{"formula": "a-Ti0.33(Si,Ge)0.67/Si0.5Ge0.5 contact sample #2 with Si-site In (plane 1, site #2, neighbors 1 × Ti, 2 × Ge, 2 × Si)", "xc": "HSE06 with spin–orbit coupling", "segregation energy relative to the bulk [eV]": -0.81, "electron SBH shift [eV]": -0.01}
{"formula": "substitutional As at the Ge site with 5 Ti and 2 Si neighbours (site 6) in the amorphous layer of the a-Ti0.50(Si,Ge)0.50/Si0.5Ge0.5 contact (sample 6)", "xc": "HSE06 with spin–orbit coupling", "segregation energy relative to the bulk [eV]": -1.18, "electron SBH shift [eV]": -0.019}
{"formula": "B for Si in plane 1 (site 1, with 3 Co and 2 Si as neighbours) at a contact of amorphous Co0.50Si0.50 on Si, sample 1", "xc": "HSE06 (VASP, unrelaxed, k points: 2)", "segregation energy relative to the bulk [eV]": -0.68, "electron SBH shift [eV]": -0.02}
{"formula": "interstitial Se in the amorphous film of an a-Hf0.50Si0.50/Si contact (site 3, 2 Hf and 5 Si neighbors, sample 4)", "xc": "HSE06 with spin–orbit coupling", "segregation energy relative to the bulk [eV]": -0.68, "electron SBH shift [eV]": -0.045}
{"formula": "B for Si in plane 3 (site 1, with 4 Si as neighbours) at a contact of amorphous Ti0.50Si0.50 on Si, wide sample 1", "xc": "r2SCAN (VASP, unrelaxed, k points: 3)", "segregation energy relative to the bulk [eV]": -0.94, "electron SBH shift [eV]": 0.182}
{"formula": "B for Ge in plane 1 (site 2, with 2 Ti, 2 Ge and 2 Si as neighbours) at a contact of amorphous Ti0.50(Si,Ge)0.50 on Si0.5Ge0.5, sample 4", "xc": "r2SCAN (VASP, relaxed, k points: 4)", "segregation energy relative to the bulk [eV]": -0.05, "electron SBH shift [eV]": 0.066, "ΔV on dopant incorporation [Å³]": -12.2}
{"formula": "P in a void of the film (site 3, with 2 Ti, 2 Ge and 2 Si as neighbours) at a contact of amorphous Ti0.50(Si,Ge)0.50 on Si0.5Ge0.5, sample 17", "xc": "HSE06 (VASP, unrelaxed, k points: 2)", "segregation energy relative to the bulk [eV]": -0.36, "electron SBH shift [eV]": 0.009}
{"formula": "Ga for Ge in plane 3 (site 3, with 2 Ge and 2 Si as neighbours) at a contact of amorphous Ti0.50(Si,Ge)0.50 on Si0.5Ge0.5, sample 10", "xc": "HSE06 with spin–orbit coupling", "segregation energy relative to the bulk [eV]": -0.55, "electron SBH shift [eV]": 0.330}